First-principles data

Q: What does r2SCAN give for the LaSc2Ga4 (100) surface (Immm, no. 71) (10.2 Å film)?
A: The mean distance to the nearest neighbour is 2.683 Å, the distance between the film's outermost nuclei is 8.314 Å and the shortest distance between two atoms is 2.435 Å.

Q: What does PBEsol give for the (110) surface of Ag2PdCoF6 (P-1) (9.6 Å film)?
A: The mean distance to the nearest neighbour is 2.007 Å, the distance between the film's outermost nuclei is 8.971 Å and the shortest distance between two atoms is 1.831 Å.

Task: estimate the PBEsol result for the Be3ZnCd2Se3Te3 (10-10) surface (P31m, no. 157) (6.1 Å film).
Answer: mean distance to the nearest neighbour 2.314 Å, distance between the film's outermost nuclei 4.268 Å and shortest distance between two atoms 2.136 Å

Task: estimate the HSE06 result for the RbMgRhCl6 (11-20) surface (P312, no. 149) (9.4 Å film).
Answer: mean distance to the nearest neighbour 2.410 Å, distance between the film's outermost nuclei 9.140 Å and shortest distance between two atoms 2.227 Å

Q: What does PBEsol give for the Co4Ni (010) surface (Immm, no. 71) (7.0 Å film)?
A: The mean distance to the nearest neighbour is 2.397 Å, the distance between the film's outermost nuclei is 5.133 Å and the shortest distance between two atoms is 2.388 Å.

Task: estimate the HSE06 result for the Cu2GeS3 (100) surface (Cmc2_1, no. 36) (11.0 Å film).
Answer: mean distance to the nearest neighbour 2.225 Å, distance between the film's outermost nuclei 9.382 Å and shortest distance between two atoms 2.173 Å

Q: What does r²SCAN+rVV10 give for a 2D sheet of Cu2CrSe4 (I-42m, no. 121) (2 layers)?
A: The mean distance to the nearest neighbour is 2.289 Å, the height between the outermost atoms is 8.063 Å and the mean spacing of the layers is 5.285 Å.

Q: What does r2SCAN give for the Ti2V2Mn (110) surface (I4/mmm, no. 139) (6.4 Å film) (remark: doubtful)?
A: The mean distance to the nearest neighbour is 2.538 Å, the distance between the film's outermost nuclei is 4.494 Å and the shortest distance between two atoms is 2.442 Å.

Q: What does HSE06+D3 give for a sheet of SiSTe (P21/c) (1 layer)?
A: The mean distance to the nearest neighbour is 2.256 Å, the height between the outermost atoms is 3.871 Å, the lattice constant a is 6.741 Å and the lattice constant b is 7.850 Å.

Task: estimate the r2SCAN result for the (100) surface of SrScP (P4/nmm) (10.4 Å film).
Answer: mean distance to the nearest neighbour 2.802 Å, distance between the film's outermost nuclei 8.898 Å and shortest distance between two atoms 2.561 Å

Task: estimate the HSE06 result for the KPbF2Br (100) surface (Cmcm, no. 63) (11.9 Å film).
Answer: mean distance to the nearest neighbour 2.576 Å, distance between the film's outermost nuclei 12.19 Å and shortest distance between two atoms 2.243 Å

Q: What does HSE06 give for the CdAlSbSe (11-20) surface (R3m, no. 160) (6.5 Å film)?
A: The mean distance to the nearest neighbour is 2.521 Å, the distance between the film's outermost nuclei is 4.905 Å and the shortest distance between two atoms is 2.356 Å.

Task: estimate the r2SCAN result for the RuIr2Cu2Al4 (100) surface (I-4m2, no. 119) (4.0 Å film).
Answer: mean distance to the nearest neighbour 2.424 Å, distance between the film's outermost nuclei 3.771 Å and shortest distance between two atoms 2.405 Å

Task: estimate the PBEsol result for the FeCo5Ga4 (110) surface (P4/mmm, no. 123) (4.0 Å film).
Answer: mean distance to the nearest neighbour 2.420 Å, distance between the film's outermost nuclei 2.556 Å and shortest distance between two atoms 2.312 Å

Task: estimate the HSE06+D3 result for a 2D sheet of SnSe5 (C2/m, no. 12) (1 layer).
Answer: mean distance to the nearest neighbour 2.648 Å, height between the outermost atoms 3.138 Å, lattice constant a 3.763 Å and lattice constant b 6.431 Å

Q: What does r2SCAN give for the MgCuAs (11-20) surface (P3m1, no. 156) (6.2 Å film)?
A: The mean distance to the nearest neighbour is 2.453 Å, the distance between the film's outermost nuclei is 4.855 Å and the shortest distance between two atoms is 2.306 Å.

Q: What does r2SCAN give for the MgLa2Y (100) surface (C2/m, no. 12) (10.5 Å film)?
A: The mean distance to the nearest neighbour is 3.354 Å, the distance between the film's outermost nuclei is 8.096 Å and the shortest distance between two atoms is 3.237 Å.

Task: estimate the r2SCAN result for the Ba2ZnIn (110) surface (Fm-3m, no. 225) (5.8 Å film).
Answer: mean distance to the nearest neighbour 3.380 Å, distance between the film's outermost nuclei 3.311 Å and shortest distance between two atoms 3.327 Å

Q: What does r2SCAN give for the bcc Sr (111) surface (8.1 Å film)?
A: The mean distance to the nearest neighbour is 4.047 Å, the distance between the film's outermost nuclei is 6.730 Å and the shortest distance between two atoms is 3.910 Å.

Task: estimate the r2SCAN result for the half-Heusler MnRhSb (110) surface (8.5 Å film).
Answer: mean distance to the nearest neighbour 2.570 Å, distance between the film's outermost nuclei 6.583 Å and shortest distance between two atoms 2.527 Å

Task: estimate the r2SCAN result for the La3Ag2Zn (110) surface (P4/mmm, no. 123) (5.3 Å film).
Answer: mean distance to the nearest neighbour 3.053 Å, distance between the film's outermost nuclei 2.880 Å and shortest distance between two atoms 3.043 Å

Q: What does PBEsol give for a (100) film of CrB (about 9 Å thick, with W for the outermost Cr)?
A: The mean distance to the nearest neighbour is 1.953 Å, the height between the outermost atoms is 7.409 Å and the distance from a replaced site to the nearest atom of the rest of the film is 2.194 Å.

Task: estimate the HSE06 result for the (11-20) surface of Ge4S2SeTe (R3m) (7.8 Å film).
Answer: mean distance to the nearest neighbour 2.481 Å, distance between the film's outermost nuclei 6.316 Å and shortest distance between two atoms 2.306 Å

Task: estimate the r2SCAN result for the Ti2Nb3N5 (001) surface (C2/m, no. 12) (14.5 Å film).
Answer: mean distance to the nearest neighbour 2.073 Å, distance between the film's outermost nuclei 13.64 Å and shortest distance between two atoms 1.907 Å